DFT results

| Compound | Symmetry | Case | experiment | Functional | Remark | Result |
|---|---|---|---|---|---|---|
| Ni2Cu3Al5 intermetallic | P4/mmm | (110) surface, 4.2 Å film | - | SevenNet-0 (machine-learned potential) | - | surface energy 1.19 J/m² |
| (111)-oriented L12 Ni3Pt surface | Pm-3m | 4.2 Å film | - | GGA-PBE | - | magnetic moment 0.66 μB per atom |
| SnSi4C3Ge2 | Cm | neutral Ge interstitial, 30-atom cell | - | GGA-PBE | - | density of states within about 0.4 eV of the Fermi level 0.190 states/eV per atom |
| CdSn3O4 (cadmium tin oxide) | Amm2 | 2D form, 1 layer | - | r2SCAN meta-GGA | - | computed band gap 1.78 eV |
| B2 cobalt monoaluminide | - | - | formation enthalpy -26.4 kcal/mol (298 K) | r2SCAN meta-GGA | doubtful: it includes the strain energy of another functional's geometry | formation energy -0.53 eV per atom |
| In3As2Sb | P3m1 | (11-20) surface, 8.8 Å film | - | DFT-LDA | doubtful: it includes the strain energy of another functional's geometry | surface energy 0.57 J/m² |
| TiZrHfSiO8 | P2 | - | - | SevenNet-0 (machine-learned potential) | doubtful: the cell and its end members may not have kept one structure | energy of mixing from HfZrTi2O8 and HfZrSi2O8 in the P2 structure 8.597 meV/atom |
| HfO2 | P42/nmc | (100) surface, 8.8 Å film | - | GGA-PBE | - | ionization energy 5.20 eV |
| ordered Ga0.25Al0.75As | Amm2 | neutral arsenic vacancy (next to 4 Al), 32-atom cell, from the pure elements | - | GGA-PBEsol | - | formation energy 3.85 eV |
| (110)-oriented ordered In0.5Ga0.5N surface | I-42d | 6.8 Å film | - | GGA-PBE | - | mean distance to the nearest neighbour 1.966 Å; distance between the film's outermost nuclei 5.435 Å; shortest distance between two atoms 1.870 Å |
| ordered Sb2Se0.5Te2.5 | P2/m | 2D form, 2 layers | - | r2SCAN meta-GGA | - | electron affinity 4.27 eV |
| GeSi2N4 | Pm | aluminum on the germanium site (site 1 of 2), 1 in 4 | - | GGA-PBE | doubtful: the moment doesn't fit the electron count, so bands are partly filled on this k-mesh | net spin moment of the cell 0.701 μB; largest spin moment on one atom 0.170 μB |